Computed values

two-atom system of uncharged Ne and La in free space, lowest electronic state found, the interaction energy over the bare nuclei's repulsion
functional: scalar-relativistic r2SCAN
remark: not checked against measurements
screening function (0.2 Å apart): 0.241
screening function (0.25 Å apart): 0.185
screening function (0.3 Å apart): 0.148
screening function (0.35 Å apart): 0.119
screening function (0.4 Å apart): 0.0961
screening function (0.45 Å apart): 0.0779

monoclinic HfO2 [P21/c], P on Hf's site, charge +1, atom: O with 1 P at 1.56 Å and 2 Hf at 2.26 to 2.27 Å, 1.6 Å from the defect
functional: r2SCAN ΔSCF
remark: such values missed their lab check
core-level O 1s binding-energy shift (relative to the same site in the perfect crystal): 2.25 eV
core-level O 1s binding-energy shift (relative to the mean over O's sites in the perfect crystal): 2.01 eV
initial-state part of the O 1s shift (relative to the same site in the perfect crystal): 1.64 eV
final-state (screening) part of the O 1s shift (relative to the same site in the perfect crystal): 0.61 eV

the reaction MoO2Cl2* + SiCl3* → MoO2Cl* + SiCl4* on Si-terminated Mo3Si(110)
functional: RPBE//rev-vdW-DF2
activation barrier from the separately adsorbed reactants: 1.14 eV

H_O (one H on an O site) in amorphous In-Ga-Zn oxide with In:Ga:Zn = 4:2:3, charge +1, with H bonded to Ga at 1.58 Å, In at 2.41 Å, and 2.64 Å from the nearest O
functional: r2SCAN
remark: a learned potential made the glass; this method's wavenumbers just missed their lab check
highest harmonic wavenumber of H: 1812 cm-1
Bader charge of H: -0.41 e

free-standing (001) slab of polar orthorhombic (Pca21) Hf0.5Zr0.5O2 with 6 cation layers, polar axis c, Hf and Zr in alternate planes, 1×2 cell, with 2 × (OH⁻ added on the positive face and H⁺ added on the negative face), doped with 1 La for Hf and 1 interstitial H per 53 Å² cell, dopants in the outermost cation layer at the polarization's positive face
functional: LDA on r2SCAN+rVV10 geometries
remark: the same calculation in r2SCAN+rVV10 missed its lab check; includes a lasting rearrangement of the host with the dopants in the middle
segregation energy from the film's middle (negative if favorable): -1.516 eV per La

HfF4(100), reaction HfH3* + F* + H2(g) → HfH4* + HF(g) at a top Hf atom (originally bonded to 6 F), 1.52 nm² cell
functional: HSE06-D3(BJ)//r2SCAN+rVV10
remark: not checked against measurements
reaction energy of the ligand's uptake: 1.90 eV

low-density a-InGaZnO4 model with ρ = 5.53 g·cm⁻³, In atom (bonded to 5 O at 2.07 to 2.19 Å), defect-free, quenched sample 3
functional: r2SCAN
remark: such values missed their lab check, which had only other elements; a learned potential made the glass
quadrupole coupling C_Q of ¹¹⁵In: 196 MHz
field-gradient asymmetry η: 0.27

amorphous Al2O3 with 7.2 OH per 100 Å² of surface, 1-octanethiol adsorbed, 2.22 nm² cell
functional: r2SCAN+rVV10
remark: not checked against measurements; one patch of a glass that a learned potential made; the slab has a lower form
molecular adsorption energy (negative if bound): -1.32 eV

the reaction cyclo[C(CH2CH2)CHCHCHCH]* → cyclo[C(CHCH2)CHCHCHCH]* + H* on Mo(110)
functional: optB88-vdW//rev-vdW-DF2
remark: the same calculation in rev-vdW-DF2 missed its lab check
activation barrier from the adsorbed reactant: 0.26 eV

gaseous Si(SiCl3)Cl2, name: dichloro(trichlorosilyl)silicon
functional: ωB97X-D3(BJ)
Hirshfeld charge on the central Si atom: 0.19 e
Hirshfeld charge on the trichlorosilyl ligand: -0.01 e
Hirshfeld charge on each lone Cl on the central Si: -0.09 e
Hirshfeld spin population on the central Si atom: 0.65
Hirshfeld spin population on the trichlorosilyl ligand: 0.15
Hirshfeld spin population on each lone Cl on the central Si: 0.1

gaseous TaH3, name: tantalum trihydride
functional: r2SCAN-D4//ωB97X-D3(BJ)
remark: the singlet is spin-contaminated, so the true gap is probably about twice this
electronic energy of the singlet relative to the triplet: 0.15 eV

BuNH2 adsorbed on bare TiN(100), coverage 0.86 per nm², intact
functional: vdW-DF2
remark: the same calculation in r2SCAN+rVV10 missed its lab check
adsorption energy (negative if bound): -1.07 eV

C2H4* → CH2CH* + H* on Co(0001)
functional: rev-vdW-DF2
remark: not checked against measurements
reaction energy (each species adsorbed separately): 0.03 eV

Al7 N8 Sc1 [#8], C_{Sc}, an ordered alloy
functional: DD-RSH-CAM
remark: a charge may not be stable; this method missed its lab check on levels
emission width at 300 K (hole capture at charge 0): 0.77 eV

β-trisilicon tetranitride [#176], Sb_{Si}, net spin 1 μB at charge 0 and 0 μB at charge -1, in a metastable form at charge 0
functional: DD-r2SCAN
remark: it has rearranged away from the named sites; one charge is never the lowest (negative U); such values missed their lab check
emission width at 0 K (electron capture at charge 0): 0.69 eV
emission width at 0 K (hole capture at charge -1): 0.66 eV

wurtzite AlN with 16.7% Nd on the cation sublattice, stress-free, one quasi-random Al40Nd8N48 cell, uniform polarization reversal through the layered hexagonal structure
functional: HSE06 on r2SCAN+rVV10 geometries
remark: not checked against measurements
switching barrier: 291.8 meV per formula unit